[DFT-PBEsol] NbSiY (#129): V/N = 20 A^3/atom
[DFT (r2SCAN)] Al2As4In3P (#44): V/N = 26 A^3/atom